DFT results

crystal	space group	system	functional	remark	result
unsupported 6-cation-layer Hf0.5Zr0.5O2 (010) slab cleaved from the monoclinic P21/c phase	-	cations ordered in alternating Hf and Zr planes, 2 HCl per surface, in-plane cell area 27 Å²	r²SCAN+rVV10	the same calculation in HSE06 missed its lab check; sensitive to the arrangement of H; the k-mesh can miss a band edge	bulk-referenced ionization potential (average of the two surfaces) 8.48 eV
the aqueous equilibrium [Cu(H2O)4]⁺ + C5H5N ⇌ [Cu(C5H5N)(H2O)2]⁺ + 2 H2O	-	ligand, in any protonation state: pyridine	DLPNO-CCSD(T)/CBS//B3LYP-D4 plus ωB97M-V/SMD solvation with no outer waters	the same calculation in ωB97M-V/SMD missed its lab check; the method's mean absolute error on like measurements is 9.5 log units	common logarithm of the equilibrium binding constant at 25 °C 8.4
B substituting for Si at the coincidence interface of Si-terminated NiSi2(111) with Ti-terminated TiN(111)	-	area per solute 0.88 nm², supercell with 7:12 surface cells, rotation angle 10.9°, in-plane strains in TiN of -2.8% and -2.8%	RPBE	the same calculation in r2SCAN missed its lab check; an idealized interface, with no sites tried inside the TiN; the conductor would break within itself first	ΔW_sep per solute atom (Rice-Wang), solute on the TiN fracture surface, negative for embrittlement 0.63 eV
single gas-phase pair of neutral S and Cl atoms	-	lowest state found, referenced to the free atoms	scalar-relativistic r²SCAN	not checked against measurements	interaction potential at an internuclear distance of 1 Å 74.69 eV; interaction potential at an internuclear distance of 1.1 Å 45.66 eV; interaction potential at an internuclear distance of 1.2 Å 26.73 eV; interaction potential at an internuclear distance of 1.3 Å 14.71 eV; interaction potential at an internuclear distance of 1.4 Å 7.180 eV; interaction potential at an internuclear distance of 1.5 Å 2.548 eV
decomposition of adsorbed SiI2OC(CH3)(CHC(CH3)(O)) to adsorbed acetylacetonate and adsorbed SiI2 on the silicon-terminated (011) face of RhSi in the MnP structure (indexed with b < a < c)	-	acac: acetylacetonate	RPBE//rev-vdW-DF2	not checked against measurements	ΔE of reaction with adsorbates at infinite separation 0.32 eV
an isolated pair of neutral Fe and Ba atoms	-	lowest electronic state found, head-on collision, by centre-of-mass energy	scalar-relativistic LDA	not checked against measurements	minimum interatomic separation R_min in a collision at 1 eV 1.706 Å; minimum interatomic separation R_min in a collision at 3 eV 1.632 Å; minimum interatomic separation R_min in a collision at 10 eV 1.486 Å; minimum interatomic separation R_min in a collision at 30 eV 1.301 Å; minimum interatomic separation R_min in a collision at 100 eV 1.066 Å; minimum interatomic separation R_min in a collision at 300 eV 0.853 Å
gallium mononitride (GaN)	P63mc, no. 186	(10-10) IDB*, 2% biaxial tensile strain in the plane, periodic repeat of 30 Å	r²SCAN	not checked against measurements; a shift away from the gap comes only from the repetition	calculated decrease in band gap -0.024 eV; valence-band offset relative to the perfect crystal (positive when the edge is higher) -0.006 eV; ΔEc relative to the perfect crystal (positive = higher in energy) 0.018 eV
electron-impact fragmentation of ZrOI gas into the cation ZrO⁺ and the atomic anion I⁻	-	-	PBE0-D3(BJ)//ωB97X-D3(BJ)	not checked against measurements	0 K thermochemical threshold energy 7.24 eV
the aqueous cleavage of the Si-B bond of Si(OH)3-BH3⁻ (a cluster model of boron-doped silicon) by OH⁻	-	3 further explicit waters, etchant at 1 mol/L, dissociative path	ωB97M-V/SMD//B3LYP-D4	this method missed its lab check; continuum solvation is poor at so high a charge	free energy of activation ΔG_act (25 °C, max. rise from reactants or any prior minimum) 138.3 kJ/mol; log10 of the Eyring rate constant per bond (s⁻¹) at 25 °C and 1 M etchant -11.4; log k2 (Eyring, per bond, k2 in M⁻¹ s⁻¹, 25 °C, infinite dilution) -11.4
aqueous cleavage of the Si-O bond of Si(OH)2(O⁻)-OSiH3 (a cluster model of SiO2 in an alkali) by acid hydrolysis with H3O⁺	-	extra explicit waters: 3, etchant: 1 M, mechanism: associative	r²SCAN-D4/SMD//B3LYP-D4	this method missed its lab check; in ωB97M-V/SMD it lies below a neighboring minimum, so is no barrier from that side	relative Gibbs energy of TS2 (2 H transfers, 25 °C, separated reactants = 0) -8.4 kJ/mol; Gibbs free energy change from the isolated reactants to the third transition state (coupled Si-O cleavage and H transfer) at 25 °C -5.3 kJ/mol
amorphous indium gallium zinc oxide with an atomic ratio of In:Ga:Zn = 4:1:1	-	In atom (bonded to 5 O and 1 H; to 5 O without the defect; 2.09 Å from the defect) at interstitial H (charge -1; as H on metal; nearest metals In at 1.9 Å, In at 2.1 Å, In at 2.9 Å, In at 3.0 Å and Zn at 3.4 Å)	r²SCAN	such values missed their lab check, which had only other elements; a learned potential made the glass; usually not the lowest form at this charge; the sign means little, as η is near 1	C_Q(¹¹⁵In) -250 MHz; EFG asymmetry parameter η 0.97
amorphous indium gallium zinc oxide with an atomic ratio of In:Ga:Zn = 5:1:6	-	Zn atom (neighbours O at 1.93, 1.94, 1.96 and 2.03 Å; nearest metal Zn at 2.91 Å; 4.52 Å from the defect) at interstitial H (charge 0; as H on metal; nearest metals Zn at 1.7 Å, In at 2.3 Å, In at 2.5 Å, In at 3.1 Å and Zn at 3.2 Å)	HSE06 on r²SCAN geometries	a learned potential made the glass; the structure isn't a minimum in HSE06; the isotropic part lacks core polarization; this form is never the stable one in HSE06	Fermi contact term a_iso for ⁶⁷Zn -2.0 MHz; principal ⁶⁷Zn hyperfine coupling constant of smallest magnitude -1.0 MHz; principal value of A(⁶⁷Zn) with the second-largest magnitude -2.1 MHz; largest-magnitude ⁶⁷Zn A-tensor principal component -2.9 MHz
gas-phase dissociative electron attachment e⁻ + GeMe2(NH2) → GeMe2⁻ + NH2	-	-	PBE0-D3(BJ)//ωB97X-D3(BJ)	not checked against measurements	0 K thermochemical threshold energy 1.99 eV
Mo(NH2)F3* decomposition to Mo(NH)F3* + H* over Mo/N-terminated β-Mo2N(001)	-	-	optB88-vdW//rev-vdW-DF2	the same calculation in rev-vdW-DF2 missed its lab check; the program warned about an electronic state	forward activation barrier from the adsorbed reactant 1.17 eV
titanium (Ti)	P63/mmc, no. 194	randomly located carbon interstitial defects (C_i), 12.0 for every 100 atomic sites of the perfect crystal	GGA-PBEsol	-	Fermi-level DOS per atom 0.90 states/(eV atom)
gas-phase DEA reaction In(SiCl3)Cl2 + e⁻ → In(SiCl3)Cl + Cl⁻	-	-	B2GP-PLYP-D3(BJ)//ωB97X-D3(BJ)	not checked against measurements	0 K thermochemical threshold energy 0.23 eV
C54 TiSi2	Fddd	Cr on Ti's site next to a vacancy of Ti, in the lowest form on its migration path	GGA-PBEsol	a rival form or path lies close; not checked against measurements	minimum principal component of the elastic dipole tensor (positive = expansive) -13.1 eV; P2, elastic dipole tensor eigenvalue with P1 ≤ P2 ≤ P3 (positive for expansion) -10.8 eV; largest principal value of the elastic dipole tensor (positive for lattice expansion) -7.5 eV
wurtzite GaN co-doped with Sr (12.5% of cation sites) and Sn (12.5% of cation sites)	-	zero pressure, one Ga36Sr6Sn6N48 SQS	r²SCAN+rVV10	the gap is narrow, which makes responses unsure	(Z*11 + Z*22)/2 of N, mean, with axis 3 along c -2.72 e; mean Z*∥(N), parallel to c -2.80 e
hydrogen-passivated (2×1) reconstruction of the germanium (001) surface, outside the reaction site	-	reaction Cl* + H* → HCl(g) (recombinative desorption) at the two atoms of one dimer (Ge-Cl and Sn-H), slab model with a 2.56 nm² lateral cell	HSE06-D3(BJ)//r²SCAN+rVV10 with a ωB97M-V cluster correction	r2SCAN+rVV10 missed its lab check on barriers	ΔE‡ 1.87 eV; reverse barrier from the adsorbed products 0.38 eV; energetic span δE, max(Ej − Ei) with state j after state i, desorption included 1.87 eV
the reaction Al(CH3)2* + MoF6* → Al(CH3)2F* + MoF5* on Mo(110)	-	-	rev-vdW-DF2	this method puts whole depositions too far uphill; an adsorbed state has a lower form, perhaps behind a barrier; a pose with a barely broken bond is lower	ΔE of reaction with adsorbates at infinite separation -2.28 eV
amorphous In-Zn mixed oxide with a molar In-to-Zn ratio of 1:3	-	In atom (neighbours O at 2.10, 2.13, 2.16, 2.20, 2.21 and 2.30 Å; nearest metal Zn at 2.94 Å; 3.99 Å from the defect) at interstitial H (charge 0; as H on metal; nearest metals Zn at 1.6 Å, Zn at 1.7 Å, Zn at 2.8 Å, In at 2.9 Å and Zn at 3.4 Å)	LAK on r²SCAN geometries	a learned potential made the glass; the structure isn't a minimum in HSE06; the isotropic part lacks core polarization; this form is never the stable one in HSE06	A_iso(¹¹⁵In) -60.1 MHz; principal value of A(¹¹⁵In) with the smallest magnitude -58.9 MHz; principal ¹¹⁵In hyperfine coupling constant of intermediate magnitude -59.9 MHz; principal ¹¹⁵In hyperfine coupling constant of greatest magnitude -61.4 MHz
Si(110):H, one H on each top Si atom, after substituting Cl for 2.4 H per nm²	-	removal of one surface atom as SiCl(g), periodic surface cell, 1.25 nm² in area	HSE06//r²SCAN+rVV10	not checked against measurements; an upper bound	energy of removal at the most favourable site found, using surface ligands where any are needed 5.46 eV
gas-phase dissociation iPrNH2 → CH3CHNH2 + CH3	-	parent molecule: isopropylamine	r²SCAN-D4//ωB97X-D3(BJ)	not checked against measurements	bond cleavage energy at 0 K 3.10 eV
rutile TiO2/ZrO2 (100) superlattice	-	2 and 1 cation planes in turn, stress-free, space group Pnn2, the ideal rutile cell's axes	GGA-PBEsol	the same calculation in PBEsol on the r2SCAN+rVV10 structure missed its lab check; the rutile cell can't hold a distortion that may lower it	clamped-ion permittivity ε∞,a 6.23; b-axis optical permittivity 6.30; high-frequency dielectric constant along c 6.70
the gas-phase dissociative ionization e⁻ + CrBr3 → CrBr2 + Br⁺ + 2 e⁻	-	-	CCSD(T)//ωB97X-D3(BJ)	not checked against measurements; some of this molecule's thresholds have a large triples correction	0 K thermochemical threshold energy 13.95 eV
Ti_W–V_S complex in free-standing monolayer 2H-WS2	-	-	rev-vdW-DF2	such values missed their lab check	ε(0/−1) − Ev 0.67 eV; Ec − ε(0/−1) 1.19 eV; charge-state transition energy E(0/-1) on the absolute vacuum scale -5.26 eV; ε(−1/−2) − Ev 1.68 eV; Ec − ε(−1/−2) 0.18 eV; charge-state transition energy E(-1/-2) on the absolute vacuum scale -4.25 eV
InGaZnO4 in a low-density amorphous state at 4.75 g/cm³	-	Ga atom (bonded to 4 O at 1.80 to 1.94 Å), pristine structure from quench run 3	LAK on r²SCAN geometries	such values missed their lab check; a learned potential made the glass	C_Q (e²qQ/h) of ⁷¹Ga 26.5 MHz
bare Pt(111) surface	-	reaction Hf(NMe2)4 → C8H23HfN4* + H* (by C-H scission; Hf(NMe2)4 = tetrakis(dimethylamido)hafnium) at a full inhibitor layer of (dimethylamino)trimethylsilane (bound by SiMe3(NMe2) → SiC5H14N* + ½ H2; 1.8 per nm²), cell footprint 1.67 nm², gas pressure set to 10 Pa	transition-state theory on rev-vdW-DF2//r²SCAN+rVV10	not checked against measurements; from a constrained structure, not a true saddle; with estimated vibrations	Ea(from adsorbed state, 250 °C) in the Arrhenius rate law 0.68 eV; log10(k/s⁻¹) from the adsorbed state at 250 °C 2.7; log10(k_rev/s⁻¹) at 250 °C 11.5; log10 of the probability of reaction per gas-surface collision at 250 °C -11.6
5-cation-layer free-standing R3 HfO2(111) slab	-	indexed on a 5.1 × 5.1 × 5.1 Å cell, in-plane lattice relaxed, with areas as cut, bare, faces named by its polarization as cut	PBEsol on r²SCAN+rVV10 geometries	not checked against measurements	bulk energy difference ΔE, parent phase minus monoclinic (P21/c) phase 192.5 meV per cation
amorphous In-Ga mixed oxide with a molar In-to-Ga ratio of 1:5	-	O atom (bonded to 3 Ga; 3.27 Å from the defect) at an O vacancy (charge 0; the missing O was bonded to 3 Ga; nearest metals Ga at 1.5 Å, Ga at 1.6 Å, Ga at 2.3 Å, In at 3.1 Å and Ga at 3.4 Å)	r²SCAN	such values missed their lab check; a learned potential made the glass	oxygen-17 quadrupolar coupling C_Q 4.58 MHz; EFG asymmetry parameter η 0.29
hydroxylated bixbyite In2O3(111) surface with 3.4 bridging OH groups per nm²	-	C atom (in C9H24HfN3; bonded to 3 H and C; one of 3 alike) of the adsorbed product of the step O-H* + Hf(NEtMe)4 → O-Hf(NEtMe)3* + HNEtMe, areal coverage of 0.56 per square nanometer	r²SCAN+rVV10	the product may have lower forms	bond distance R(C–H) 1.09 Å; d_C-C 1.52 Å; height above the topmost non-hydrogen atom of the adsorbate-free surface 2.0 Å
dissociative electron attachment to gas-phase In(OH2) giving In⁻ + H2O	-	-	CCSD(T)//ωB97X-D3(BJ)	not checked against measurements; an atom's spin-orbit lowering may be too small	0 K thermochemical threshold energy -0.20 eV